Relaxed structures from a DFT study of an N vacancy near the interface of HfO2 on GaN(0001)

They can include metastable forms and reference structures, such as a clean host or a free molecule. Learned potentials proposed many of the starting structures, and made any amorphous part.

A periodic cell (Ga75H4Hf36N74O73, charge -1), relaxed in r2SCAN:
262
Lattice="11.4785 0 0 -0.4415 11.47 0 0.3635 -0.1144 23.3649" pbc="T T T"
N 6.731 0.466 0.062
N 0.611 1.714 0.132
N 8.939 2.666 0.088
N 5.768 3.468 0.086
N 10.272 7.916 0.075
N 1.014 10.321 0.079
N 2.573 4.061 0.164
N 10.972 4.785 0.177
N 4.888 6.453 0.153
N 1.858 7.092 0.179
N 7.027 8.678 0.2
N 4.182 9.395 0.187
N 3.676 1.061 0.306
N 8.014 5.693 0.28
N 9.341 10.989 0.283
Ga 0.565 8.491 0.695
Ga 8.849 9.125 0.71
Ga 2.827 10.667 0.722
Ga 8.492 0.904 0.779
Ga 5.406 1.697 0.838
Ga 10.723 2.988 0.822
Ga 7.542 3.851 0.797
Ga 4.371 4.646 0.758
Ga 1.253 5.337 0.841
Ga 9.839 6.17 0.845
Ga 5.86 10.118 0.837
Ga 0.118 0.019 0.913
Ga 2.272 2.279 0.917
Ga 3.56 7.676 0.928
Ga 6.642 6.915 0.97
N 8.478 0.812 2.74
N 4.451 4.639 2.749
N 0.526 8.467 2.688
N 8.908 9.182 2.716
N 2.775 10.736 2.702
N 0.064 0.03 2.807
N 5.399 1.599 2.773
N 2.285 2.319 2.838
N 10.68 3.064 2.79
N 7.584 3.873 2.765
N 1.357 5.392 2.799
N 9.785 6.173 2.801
N 3.578 7.681 2.846
N 5.847 10.017 2.791
N 6.669 6.911 2.871
Ga 1.004 10.237 3.341
Ga 6.722 0.32 3.42
Ga 3.633 1.038 3.395
Ga 8.909 2.583 3.415
Ga 5.804 3.389 3.403
Ga 2.698 4.128 3.424
Ga 11.084 4.86 3.434
Ga 1.785 7.189 3.445
Ga 10.262 7.962 3.422
Ga 7.162 8.718 3.431
Ga 4.072 9.474 3.411
Ga 9.33 10.96 3.394
Ga 0.511 1.808 3.453
Ga 8.031 5.646 3.453
Ga 4.889 6.399 3.467
N 1.004 10.324 5.242
N 3.635 1.059 5.338
N 6.715 0.266 5.362
N 0.503 1.828 5.386
N 8.904 2.554 5.376
N 5.815 3.356 5.354
N 2.703 4.125 5.375
N 11.087 4.859 5.39
N 8.023 5.638 5.4
N 4.9 6.408 5.412
N 1.778 7.197 5.408
N 10.292 7.944 5.399
N 7.171 8.681 5.39
N 4.065 9.436 5.364
N 9.343 10.95 5.35
Ga 11.552 0.027 5.964
Ga 8.479 0.752 6.011
Ga 5.397 1.55 5.971
Ga 2.285 2.316 5.975
Ga 10.662 3.083 6.042
Ga 7.587 3.839 6.005
Ga 4.475 4.613 6.005
Ga 1.366 5.395 6.034
Ga 9.8 6.162 6.04
Ga 6.678 6.907 6.035
Ga 5.828 9.94 6.01
Ga 2.753 10.739 5.96
Ga 3.541 7.67 6.054
Ga 0.562 8.617 6.134
Ga 8.948 9.165 6.067
N 11.532 0.002 7.917
N 5.399 1.491 7.908
N 2.286 2.267 7.919
N 4.479 4.576 7.945
N 2.762 10.695 7.903
N 8.475 0.683 7.965
N 10.659 3.022 8.014
N 7.575 3.776 7.953
N 1.355 5.285 7.99
N 9.732 6.044 7.992
N 6.635 6.873 7.995
N 3.429 7.618 8.02
N 9.008 9.074 8.033
N 5.826 9.876 7.959
Ga 0.928 10.056 8.299
Ga 3.624 0.993 8.514
Ga 5.796 3.272 8.533
Ga 6.694 0.191 8.58
Ga 0.541 1.733 8.582
Ga 8.885 2.471 8.579
Ga 2.72 4.044 8.553
Ga 7.966 5.577 8.594
Ga 4.83 6.373 8.611
Ga 4.029 9.385 8.586
Ga 9.385 10.884 8.639
Ga 11.071 4.814 8.654
Ga 1.522 7.112 8.716
Ga 7.182 8.638 8.655
Ga 10.375 7.729 8.771
N 3.637 0.959 10.435
N 0.912 10.1 10.357
N 6.699 0.167 10.528
N 5.794 3.225 10.458
N 2.76 3.996 10.495
N 7.95 5.543 10.545
N 4.025 9.379 10.548
N 0.564 1.72 10.562
N 8.881 2.441 10.555
N 4.863 6.328 10.578
N 7.103 8.652 10.61
N 9.37 10.893 10.612
N 11.085 4.812 10.688
N 1.79 7.052 10.743
N 10.122 7.826 10.75
Ga 7.53 3.736 11.049
Ga 2.662 10.66 11.006
Ga 5.386 1.454 11.126
Ga 2.374 2.216 11.103
Ga 10.663 2.976 11.067
Ga 4.518 4.502 11.139
Ga 6.652 6.863 11.144
Ga 0.437 8.398 11.126
Ga 8.438 0.629 11.173
Ga 1.46 5.21 11.187
Ga 3.557 7.627 11.207
Ga 11.155 11.376 11.186
Ga 5.753 9.913 11.277
Ga 9.658 6.054 11.354
Ga 8.845 9.135 11.401
O 2.503 10.942 12.815
O 5.383 1.247 12.929
O 10.592 2.76 12.927
O 7.502 3.596 12.915
H 8.767 9.301 12.95
O 2.53 2.269 12.991
O 4.846 4.212 12.964
O 2.119 5.18 12.985
O 6.396 6.856 12.992
O 0.618 8.606 13.006
O 0.355 0.017 13.079
O 8.301 0.573 13.112
O 9.102 6.109 13.114
O 3.4 7.838 13.11
O 5.643 9.896 13.146
Hf 1.551 6.994 13.846
Hf 0.712 1.865 13.925
Hf 8.819 2.423 13.905
Hf 3.939 0.751 14.093
Hf 6.522 5.07 14.089
Hf 5.141 7.989 14.196
Hf 1.237 10.134 14.315
Hf 3.426 4.326 14.389
O 11.422 5.933 14.622
Hf 6.911 11.007 14.644
O 4.752 6 14.654
Hf 9.425 6.157 15.032
O 6.834 8.942 14.975
O 1.497 3.354 15.12
O 8.871 4.074 15.054
O 3.103 10.391 15.133
O 1.889 0.77 15.156
O 10.468 1.795 15.345
O 4.026 2.444 15.412
O 2.416 5.885 15.405
O 5.591 0.331 15.522
O 1.447 8.229 15.454
O 7.771 1.679 15.565
O 7.431 6.32 15.638
O 6.005 4.054 15.768
O -0.129 10.141 15.792
O 8.572 10.66 15.886
O 4.295 8.316 16.136
O 9.707 7.901 16.241
Hf 0.692 4.865 16.257
Hf 10.718 0.152 16.664
Hf 6.01 2.17 16.683
Hf 7.819 8.736 16.672
O 9.975 5.22 16.816
Hf 4.212 10.326 16.824
Hf 2.54 2.1 16.91
Hf 9.319 3.088 16.902
Hf 2.972 7.05 17.008
O 6.265 10.127 17.106
O 2.45 4.202 17.232
Hf 0.03 8.551 17.161
O 4.58 5.765 17.326
Hf 6.601 5.428 17.443
O 0.742 6.509 17.448
O 11.341 3.553 17.546
O 0.88 1.203 17.596
O 7.497 3.427 17.604
O 3.55 0.412 17.684
O 2.071 8.839 17.861
O 9.792 1.403 18.024
O 6.815 7.478 17.964
O 4.328 2.697 18.144
O 10.675 10.181 18.172
O 6.147 0.879 18.34
O 8.237 9.505 18.649
O 8.409 5.818 18.744
Hf 3.707 4.596 18.836
Hf 10.378 5.632 18.784
O 4.46 9.806 18.834
O 2.997 6.612 19.088
O 10.593 7.639 19.084
Hf 6.43 10.51 19.131
Hf 11.528 2.316 19.198
O 5.783 4.761 19.256
O 1.936 3.167 19.457
Hf 4.363 0.997 19.617
O 10.047 3.765 19.596
Hf 2.886 8.86 19.705
Hf 7.899 7.536 19.767
Hf 9.699 10.45 19.916
O 11.46 0.561 20.27
O 8.408 0.131 20.395
O 2.458 10.695 20.351
O 6.484 8.911 20.462
O 5.773 -0.022 20.731
O 5.533 2.417 20.732
O 1.433 7.931 20.896
O 3.84 4.665 20.991
O 9.943 5.952 21.012
O 9.1 8.708 20.957
O 1.221 5.229 21.095
O 4.059 7.891 21.084
O 2.876 1.535 21.16
O 7.906 3.387 21.24
Hf 6.09 4.343 21.169
O 6.852 6.415 21.183
O 11.22 9.84 21.186
O 11.517 2.842 21.309
Hf 10.908 7.791 21.271
Hf 1.493 -0.078 21.547
Hf 7.135 1.291 21.457
Hf 2.685 6.422 21.514
Hf 1.975 3.366 21.554
Hf 9.918 3.978 21.65
Hf 5.785 8.038 22.088
H 9.764 10.88 22.632
H 3.989 1.073 22.657
H 8.256 5.817 22.656

A periodic cell (Ga75H4Hf36N74O73, charge -1), relaxed in r2SCAN:
262
Lattice="11.4785 0 0 -0.4415 11.47 0 0.3635 -0.1144 23.3649" pbc="T T T"
N 6.705 0.413 0.079
N 8.94 2.591 0.071
N 5.764 3.361 0.074
N 2.554 3.966 0.109
N 10.975 4.709 0.131
N 4.876 6.369 0.101
N 1.82 7.016 0.119
N 10.235 7.863 0.082
N 0.984 10.242 0.101
N 0.56 1.573 0.182
N 7.992 5.622 0.247
N 6.977 8.629 0.185
N 4.144 9.336 0.209
N 9.321 10.926 0.309
N 3.652 0.964 0.378
Ga 4.359 4.556 0.72
Ga 0.542 8.419 0.695
Ga 8.795 9.079 0.692
Ga 8.471 0.836 0.784
Ga 10.724 2.897 0.817
Ga 7.533 3.773 0.774
Ga 1.252 5.258 0.799
Ga 9.82 6.09 0.799
Ga 5.818 10.07 0.837
Ga 2.777 10.581 0.781
Ga 5.378 1.613 0.877
Ga 2.231 2.193 0.904
Ga 6.615 6.849 0.928
Ga 3.536 7.595 0.886
Ga -0.344 11.37 0.992
N 8.455 0.753 2.747
N 7.555 3.795 2.743
N 4.423 4.563 2.717
N 9.753 6.063 2.74
N 0.483 8.377 2.685
N 8.846 9.14 2.678
N 5.359 1.527 2.807
N 2.25 2.252 2.84
N 10.67 2.983 2.787
N 1.343 5.318 2.762
N 6.641 6.844 2.829
N 3.546 7.611 2.816
N 5.8 9.97 2.787
N 2.696 10.651 2.772
N -0.382 11.392 2.888
Ga 10.175 7.873 3.316
Ga 6.698 0.263 3.431
Ga 3.586 0.965 3.42
Ga 8.891 2.525 3.411
Ga 5.776 3.323 3.398
Ga 2.673 4.058 3.421
Ga 11.074 4.788 3.41
Ga 7.996 5.572 3.412
Ga 4.862 6.327 3.427
Ga 1.758 7.111 3.431
Ga 7.106 8.657 3.394
Ga 4.034 9.409 3.412
Ga 9.297 10.899 3.408
Ga 0.491 1.724 3.483
Ga 0.953 10.097 3.464
N 10.085 7.838 5.229
N 7.085 8.64 5.344
N 6.697 0.234 5.371
N 3.581 0.978 5.368
N 0.492 1.725 5.424
N 8.896 2.519 5.373
N 5.782 3.298 5.351
N 2.679 4.074 5.383
N 11.089 4.8 5.371
N 7.968 5.563 5.356
N 4.878 6.35 5.368
N 1.753 7.145 5.398
N 4.029 9.403 5.362
N 0.923 10.084 5.422
N 9.322 10.915 5.359
Ga 8.466 0.726 6.015
Ga 5.358 1.499 5.977
Ga 2.266 2.269 6.003
Ga 10.664 3.025 6.042
Ga 7.558 3.785 5.997
Ga 4.458 4.57 6
Ga 9.742 6.073 5.969
Ga 6.654 6.861 5.996
Ga 3.547 7.631 6.013
Ga 8.85 9.135 5.982
Ga 5.788 9.916 6.003
Ga 2.693 10.654 6.017
Ga 11.104 11.384 6.04
Ga 1.359 5.37 6.052
Ga 0.288 8.312 6.139
N 5.411 1.501 7.915
N 2.291 2.305 7.949
N 7.593 3.785 7.949
N 4.495 4.573 7.944
N 9.76 6.046 7.929
N 8.867 9.159 7.938
N 5.835 9.922 7.95
N 8.51 0.72 7.968
N 10.715 3.022 8.016
N 1.394 5.477 8.022
N 6.691 6.864 7.957
N 3.655 7.64 7.96
N 2.787 10.717 7.952
N -0.287 11.332 7.993
Ga 10.308 7.892 8.361
Ga 3.641 1.028 8.549
Ga 5.816 3.276 8.54
Ga 6.724 0.221 8.582
Ga 0.569 1.686 8.607
Ga 8.922 2.505 8.579
Ga 2.713 4.116 8.559
Ga 11.127 4.865 8.625
Ga 8.013 5.59 8.572
Ga 4.925 6.356 8.6
Ga 7.142 8.651 8.622
Ga 4.085 9.424 8.598
Ga 9.403 10.897 8.623
Ga 1.838 7.41 8.695
Ga 1.107 9.969 8.651
N 10.257 7.892 10.447
N 6.724 0.21 10.534
N 3.673 1.021 10.48
N 5.835 3.262 10.47
N 2.782 4.045 10.499
N 8.006 5.595 10.526
N 0.586 1.767 10.586
N 8.915 2.487 10.557
N 11.128 4.859 10.641
N 4.908 6.361 10.578
N 7.144 8.677 10.579
N 4.064 9.424 10.568
N 0.964 10.229 10.585
N 9.404 10.942 10.592
N 1.832 7.112 10.724
Ga 7.576 3.795 11.041
Ga 2.391 2.275 11.133
Ga 10.696 3.039 11.065
Ga 4.545 4.535 11.127
Ga 6.7 6.897 11.146
Ga 0.487 8.46 11.129
Ga 2.742 10.729 11.106
Ga 8.47 0.668 11.155
Ga 5.425 1.499 11.176
Ga 1.483 5.28 11.153
Ga 9.747 6.16 11.228
Ga 3.603 7.666 11.225
Ga 11.595 -0.012 11.273
Ga 8.942 9.14 11.261
Ga 5.809 9.943 11.267
H 8.965 9.175 12.818
O 10.619 2.814 12.927
O 7.528 3.683 12.913
O 2.529 11.038 12.891
O 5.405 1.274 12.986
O 2.531 2.391 13.037
O 4.822 4.22 12.958
O 2.079 5.238 12.983
O 9.324 6.284 13.026
O 6.442 6.894 12.995
O 0.611 8.639 13.028
O 8.338 0.608 13.088
O 3.42 7.897 13.119
O 5.676 9.933 13.132
O 0.337 0.094 13.159
Hf 8.832 2.477 13.884
Hf 1.558 7.053 13.868
Hf 0.718 1.944 13.985
Hf 6.456 5.094 14.088
Hf 3.936 0.835 14.178
Hf 5.175 8.036 14.196
Hf 1.24 10.203 14.342
Hf 3.365 4.352 14.354
O 4.723 6.04 14.619
Hf 6.889 11.101 14.609
O 11.459 5.993 14.686
O 8.972 4.121 15.03
Hf 9.448 6.205 14.969
O 6.842 9.022 14.983
O 1.891 0.825 15.173
O 1.498 3.416 15.223
O 3.092 10.463 15.19
O 10.47 1.859 15.367
O 2.43 5.925 15.435
O 7.756 1.726 15.497
O 3.999 2.539 15.469
O 1.472 8.278 15.48
O 5.585 0.393 15.557
O 7.45 6.318 15.559
O 6.04 4.101 15.783
O -0.136 10.173 15.809
O 8.555 10.751 15.87
O 4.318 8.391 16.122
O 9.706 7.955 16.209
Hf 0.704 4.968 16.33
Hf 10.723 0.196 16.67
Hf 6.02 2.229 16.702
Hf 7.858 8.872 16.661
O 9.982 5.278 16.843
Hf 9.38 3.155 16.885
Hf 4.207 10.402 16.866
Hf 2.529 2.222 17.041
Hf 2.994 7.15 16.993
Hf 0.001 8.597 17.174
O 6.248 10.171 17.15
O 4.669 5.872 17.305
O 2.432 4.356 17.375
Hf 6.697 5.469 17.413
O 0.721 6.607 17.524
O 0.846 1.22 17.553
O 7.554 3.453 17.58
O 11.381 3.633 17.629
O 3.554 0.523 17.714
O 6.926 7.512 17.895
O 2.06 8.92 17.858
O 9.807 1.449 18.035
O 4.436 2.841 18.103
O 10.641 10.211 18.195
O 6.119 0.927 18.351
O 8.208 9.591 18.673
Hf 3.839 4.75 18.794
O 8.418 5.791 18.819
Hf 10.394 5.616 18.853
O 4.428 9.841 18.857
O 3.079 6.737 19.058
O 10.396 7.653 19.115
Hf 11.53 2.268 19.196
O 5.879 4.856 19.246
Hf 6.384 10.577 19.172
O 2.146 2.703 19.325
Hf 4.316 1.165 19.623
O 10.064 3.719 19.645
Hf 7.93 7.593 19.707
Hf 2.847 8.941 19.712
Hf 9.648 10.49 19.954
O 11.396 0.578 20.323
O 8.357 0.18 20.44
O 6.441 8.918 20.432
O 2.338 10.732 20.355
O 5.703 0.069 20.745
O 5.536 2.518 20.691
O 1.363 5.119 20.703
O 1.339 7.895 20.824
O 3.902 4.715 20.952
O 9.035 8.759 21.009
O 10.063 5.9 21.069
O 3.989 7.931 21.119
Hf 6.149 4.422 21.16
O 6.895 6.465 21.169
O 11.172 9.868 21.232
O 2.956 1.49 21.347
O 11.679 2.861 21.29
O 7.922 3.424 21.27
Hf 10.833 7.835 21.294
Hf 2.142 3.35 21.43
Hf 2.626 6.445 21.412
Hf 7.08 1.348 21.505
Hf 1.437 -0.048 21.627
Hf 9.986 3.924 21.675
Hf 5.772 8.022 22.052
H 8.245 5.742 22.621
H 3.969 0.95 22.725
H 9.793 10.838 22.664

A periodic cell (Ga75H4Hf36N74O73, net moment 1 μB), relaxed in r2SCAN:
262
Lattice="11.4785 0 0 -0.4415 11.47 0 0.3635 -0.1144 23.3649" pbc="T T T"
N 6.726 0.434 0.073
N 8.953 2.623 0.077
N 5.781 3.406 0.078
N 2.569 4 0.113
N 10.982 4.747 0.144
N 4.894 6.402 0.124
N 1.842 7.044 0.136
N 10.258 7.888 0.091
N 1.005 10.273 0.099
N 0.581 1.622 0.163
N 7.01 8.649 0.204
N 4.175 9.361 0.203
N 8.015 5.658 0.275
N 9.332 10.943 0.311
N 3.678 1.004 0.353
Ga 4.374 4.592 0.725
Ga 0.562 8.448 0.691
Ga 8.827 9.091 0.72
Ga 2.814 10.618 0.746
Ga 8.489 0.865 0.777
Ga 10.736 2.937 0.811
Ga 7.552 3.809 0.781
Ga 1.263 5.285 0.803
Ga 9.842 6.128 0.83
Ga 5.85 10.091 0.839
Ga 5.403 1.65 0.859
Ga 2.254 2.224 0.893
Ga 3.557 7.626 0.891
Ga 6.634 6.878 0.951
Ga -0.336 11.417 0.959
N 8.475 0.779 2.745
N 4.448 4.597 2.725
N 0.522 8.421 2.696
N 8.896 9.149 2.727
N 2.753 10.692 2.736
N 5.393 1.563 2.793
N 2.275 2.281 2.827
N 10.681 3.027 2.783
N 7.583 3.837 2.755
N 1.359 5.346 2.77
N 9.785 6.13 2.79
N 3.577 7.64 2.821
N 5.838 9.989 2.796
N 6.667 6.875 2.857
N -0.376 11.445 2.855
Ga 6.719 0.289 3.424
Ga 3.622 1.004 3.395
Ga 8.908 2.552 3.407
Ga 5.803 3.357 3.394
Ga 2.699 4.084 3.405
Ga 11.087 4.822 3.416
Ga 8.027 5.61 3.436
Ga 4.888 6.357 3.439
Ga 1.793 7.136 3.409
Ga 10.248 7.92 3.397
Ga 7.146 8.682 3.42
Ga 4.067 9.435 3.401
Ga 0.996 10.179 3.376
Ga 9.316 10.928 3.405
Ga 0.508 1.772 3.452
N 3.619 1.023 5.346
N 0.983 10.243 5.311
N 6.709 0.248 5.369
N 0.5 1.789 5.392
N 8.902 2.535 5.373
N 5.81 3.331 5.35
N 2.703 4.092 5.364
N 11.089 4.832 5.379
N 8.02 5.613 5.389
N 4.904 6.377 5.389
N 1.796 7.152 5.387
N 10.266 7.912 5.39
N 7.156 8.658 5.382
N 4.059 9.414 5.362
N 9.333 10.932 5.363
Ga 11.54 -0.005 5.975
Ga 8.47 0.742 6.013
Ga 5.385 1.529 5.968
Ga 2.28 2.29 5.975
Ga 10.659 3.056 6.034
Ga 7.581 3.818 5.998
Ga 4.474 4.588 5.995
Ga 1.369 5.357 6.014
Ga 9.792 6.126 6.022
Ga 6.678 6.883 6.019
Ga 3.565 7.646 6.022
Ga 8.921 9.153 6.045
Ga 5.822 9.926 6.003
Ga 2.747 10.707 5.973
Ga 0.54 8.503 6.057
N 11.536 -0.029 7.931
N 5.386 1.489 7.908
N 2.278 2.27 7.921
N 7.578 3.785 7.95
N 4.478 4.573 7.938
N 2.736 10.679 7.921
N 8.471 0.697 7.969
N 10.664 3.026 8.009
N 1.357 5.322 7.979
N 9.754 6.07 7.984
N 6.648 6.872 7.982
N 3.485 7.624 7.989
N 8.963 9.105 8.012
N 5.817 9.89 7.955
Ga 0.939 10.107 8.436
Ga 3.616 1 8.529
Ga 5.797 3.271 8.534
Ga 6.689 0.203 8.587
Ga 0.537 1.734 8.591
Ga 8.885 2.484 8.585
Ga 2.719 4.05 8.551
Ga 7.974 5.582 8.592
Ga 4.858 6.362 8.605
Ga 7.151 8.645 8.65
Ga 4.039 9.396 8.593
Ga 9.365 10.903 8.647
Ga 11.079 4.822 8.651
Ga 1.663 7.132 8.656
Ga 10.263 7.794 8.73
N 3.632 0.987 10.45
N 0.919 10.142 10.418
N 6.692 0.187 10.533
N 5.799 3.241 10.459
N 2.753 4.02 10.489
N 7.96 5.566 10.542
N 4.023 9.4 10.548
N 0.561 1.74 10.564
N 8.881 2.462 10.556
N 4.865 6.345 10.57
N 7.107 8.667 10.601
N 9.368 10.913 10.612
N 11.089 4.832 10.669
N 1.786 7.092 10.653
N 10.15 7.852 10.688
Ga 2.365 2.245 11.125
Ga 10.663 2.998 11.076
Ga 7.533 3.759 11.056
Ga 4.516 4.516 11.13
Ga 6.654 6.881 11.148
Ga 0.448 8.425 11.137
Ga 2.683 10.692 11.051
Ga 11.581 -0.054 11.226
Ga 8.433 0.651 11.178
Ga 5.383 1.475 11.152
Ga 1.456 5.248 11.164
Ga 3.558 7.645 11.202
Ga 9.675 6.078 11.336
Ga 5.757 9.93 11.278
Ga 8.853 9.152 11.385
O 2.493 10.998 12.841
O 10.588 2.782 12.929
O 7.504 3.643 12.923
H 8.813 9.269 12.933
O 5.356 1.274 12.954
O 2.507 2.354 13.016
O 4.817 4.22 12.953
O 2.076 5.236 12.965
O 6.4 6.888 12.989
O 0.616 8.625 13.005
O 0.336 0.063 13.101
O 8.294 0.595 13.104
O 9.183 6.179 13.1
O 3.385 7.859 13.089
O 5.628 9.917 13.138
Hf 8.81 2.449 13.913
Hf 1.536 7.031 13.881
Hf 0.696 1.913 13.975
Hf 3.91 0.809 14.148
Hf 6.472 5.095 14.088
Hf 5.134 8.026 14.19
Hf 1.226 10.181 14.333
Hf 3.376 4.34 14.36
O 4.719 6.023 14.628
Hf 6.881 11.062 14.644
O 11.431 5.969 14.667
Hf 9.428 6.169 15.032
O 6.818 8.984 14.974
O 8.929 4.09 15.065
O 1.867 0.787 15.151
O 1.49 3.395 15.188
O 3.084 10.433 15.155
O 10.46 1.824 15.362
O 2.417 5.909 15.421
O 5.561 0.381 15.538
O 7.752 1.69 15.535
O 3.978 2.512 15.454
O 1.453 8.263 15.475
O 7.432 6.322 15.594
O 6.027 4.083 15.77
O 11.322 10.145 15.794
O 8.551 10.704 15.871
O 4.292 8.367 16.121
O 9.695 7.925 16.238
Hf 0.697 4.928 16.313
Hf 10.716 0.167 16.67
Hf 6.002 2.213 16.694
Hf 7.831 8.817 16.656
Hf 4.191 10.38 16.847
Hf 9.357 3.121 16.914
O 9.988 5.241 16.857
Hf 2.516 2.202 17.036
Hf 2.981 7.112 17.003
O 6.242 10.168 17.113
Hf 0.003 8.58 17.18
O 2.435 4.337 17.344
O 4.647 5.841 17.31
Hf 6.67 5.454 17.426
O 0.721 6.575 17.506
O 0.851 1.181 17.558
O 7.528 3.445 17.593
O 11.392 3.569 17.58
O 3.551 0.503 17.705
O 6.877 7.503 17.921
O 2.061 8.893 17.86
O 9.796 1.417 18.041
O 4.419 2.814 18.107
O 10.65 10.198 18.192
O 6.125 0.915 18.347
O 8.21 9.566 18.657
Hf 3.818 4.713 18.805
Hf 10.398 5.636 18.847
O 8.423 5.811 18.8
O 4.438 9.824 18.838
O 3.067 6.709 19.071
O 10.459 7.661 19.113
Hf 6.392 10.561 19.145
Hf 11.527 2.262 19.189
O 2.109 2.757 19.327
O 5.86 4.842 19.255
Hf 4.333 1.13 19.621
O 10.067 3.731 19.612
Hf 7.914 7.586 19.721
Hf 2.864 8.918 19.709
Hf 9.659 10.476 19.942
O 11.412 0.567 20.314
O 2.372 10.722 20.346
O 8.371 0.163 20.419
O 6.451 8.926 20.442
O 5.721 0.045 20.734
O 5.546 2.495 20.699
O 1.346 5.134 20.762
O 1.367 7.902 20.848
O 3.895 4.695 20.959
O 9.051 8.746 20.995
O 10.047 5.911 21.057
O 4.014 7.919 21.118
Hf 6.149 4.402 21.166
O 6.892 6.457 21.179
O 11.184 9.863 21.229
O 2.955 1.496 21.314
O 11.648 2.863 21.283
O 7.931 3.414 21.258
Hf 10.854 7.832 21.294
Hf 2.115 3.349 21.446
Hf 2.647 6.437 21.433
Hf 7.101 1.327 21.481
Hf 1.459 -0.058 21.602
Hf 9.977 3.938 21.656
Hf 5.787 8.033 22.063
H 8.276 5.782 22.649
H 3.99 1.001 22.7
H 9.783 10.827 22.663
